{"compound": "CaFe3C", "space_group": "Pm-3m, #221", "method": "r2SCAN meta-GGA", "magnetic moment per atom [Bohr magnetons per atom]": 0.00}
{"compound": "LaTaO4", "space_group": "P21, #4", "method": "r2SCAN meta-GGA", "magnetic moment per atom [Bohr magnetons per atom]": 0.00}
{"compound": "Ga9As8N", "space_group": "P1, #1", "method": "r2SCAN meta-GGA", "magnetic moment per atom [Bohr magnetons per atom]": 0.00}
{"compound": "Li2CdSiSe4", "space_group": "I-42m", "method": "r2SCAN meta-GGA", "magnetic moment per atom [Bohr magnetons per atom]": 0.00}
{"compound": "ZrCuGe", "space_group": "Pnma", "method": "r2SCAN meta-GGA", "magnetic moment per atom [Bohr magnetons per atom]": 0.00}
{"compound": "full-Heusler Ru2TaGa", "method": "r2SCAN meta-GGA", "magnetic moment per atom [Bohr magnetons per atom]": 0.00}
{"compound": "MgO2", "space_group": "Pa-3, #205", "method": "r2SCAN+rVV10", "magnetic moment per atom [Bohr magnetons per atom]": 0.00}
{"compound": "Ti12Ga4Sn3C8", "space_group": "R3m", "method": "DFT (PBEsol)", "magnetic moment per atom [Bohr magnetons per atom]": 0.00}
{"compound": "Ir16Ge19B", "space_group": "P1, #1", "method": "r2SCAN meta-GGA", "magnetic moment per atom [Bohr magnetons per atom]": 0.00}
{"compound": "K3SbSe3S", "space_group": "R3c, #161", "method": "r2SCAN+rVV10", "magnetic moment per atom [Bohr magnetons per atom]": 0.00}
{"compound": "Cu3AsS4", "space_group": "I-42m", "method": "r2SCANh", "magnetic moment per atom [Bohr magnetons per atom]": 0.00}
{"compound": "ordered Zr0.5Ti0.5N", "space_group": "P63/mmc, #194", "method": "r2SCAN meta-GGA", "magnetic moment per atom [Bohr magnetons per atom]": 0.00}
{"compound": "Bi8Mo7Se12S14", "space_group": "R3, #146", "method": "r2SCAN+rVV10", "magnetic moment per atom [Bohr magnetons per atom]": 0.00}
{"compound": "BaMn3Co8Ge3As2", "space_group": "P-4m2", "method": "r2SCAN meta-GGA", "remark": "the magnetic order is undecided", "magnetic moment per atom [Bohr magnetons per atom]": 1.32}
{"compound": "Cu8HgCd15In7BS32", "space_group": "P1", "method": "HSE06 hybrid DFT", "magnetic moment per atom [Bohr magnetons per atom]": 0.00}
{"compound": "Ba7Ca8AgO16", "space_group": "Pm, #6", "method": "r2SCAN meta-GGA", "magnetic moment per atom [Bohr magnetons per atom]": 0.00}
{"compound": "Ir3Pt19Cu2Si12", "space_group": "P-42m, #111", "method": "r2SCAN meta-GGA", "magnetic moment per atom [Bohr magnetons per atom]": 0.00}
{"compound": "Al2Te2O9", "space_group": "R-3c", "method": "r2SCAN meta-GGA", "magnetic moment per atom [Bohr magnetons per atom]": 0.00}
{"compound": "CsIr2B2", "space_group": "P4/mmm", "method": "r2SCAN+rVV10", "magnetic moment per atom [Bohr magnetons per atom]": 0.00}
{"compound": "SrPbSeIF", "space_group": "P4/nmm, #129", "method": "optB86b-vdW", "magnetic moment per atom [Bohr magnetons per atom]": 0.00}
{"compound": "K9HC13O(OH)8", "space_group": "P-1, #2", "method": "r2SCAN+rVV10", "magnetic moment per atom [Bohr magnetons per atom]": 0.00}
{"compound": "ordered Ba0.5Sr1.5TiO4", "space_group": "Amm2, #38", "method": "HSE06 hybrid DFT", "magnetic moment per atom [Bohr magnetons per atom]": 0.00}
{"compound": "KCu2TaS4", "space_group": "Ama2", "method": "r2SCAN meta-GGA", "magnetic moment per atom [Bohr magnetons per atom]": 0.00}
{"compound": "CsNdTe2", "space_group": "R-3m, #166", "method": "vdW-DF-cx", "remark": "4f moments left out", "magnetic moment per atom [Bohr magnetons per atom]": 0.00}
{"compound": "TiNb2S6", "space_group": "P3m1, #156", "method": "r2SCAN+rVV10", "magnetic moment per atom [Bohr magnetons per atom]": 0.00}
{"compound": "Y2AgGaO5", "space_group": "P-6m2, #187", "method": "r2SCAN meta-GGA", "magnetic moment per atom [Bohr magnetons per atom]": 0.00}
{"compound": "ZnTe", "space_group": "F-43m", "method": "r2SCAN meta-GGA", "magnetic moment per atom [Bohr magnetons per atom]": 0.00}
{"compound": "SO3", "space_group": "P212121", "method": "SCAN", "magnetic moment per atom [Bohr magnetons per atom]": 0.00}
{"compound": "Ca2HfO4", "space_group": "P-62m, #189", "method": "r2SCAN meta-GGA", "magnetic moment per atom [Bohr magnetons per atom]": 0.00}
{"compound": "PtSc6Cl10", "space_group": "P-1, #2", "method": "r2SCAN meta-GGA", "magnetic moment per atom [Bohr magnetons per atom]": 0.00}
{"compound": "Bi4Ru6O19", "space_group": "P1, #1", "method": "r2SCAN meta-GGA", "magnetic moment per atom [Bohr magnetons per atom]": 0.00}
{"compound": "Sc4ZrC3SbHF", "space_group": "P63mc, #186", "method": "r2SCAN meta-GGA", "magnetic moment per atom [Bohr magnetons per atom]": 0.00}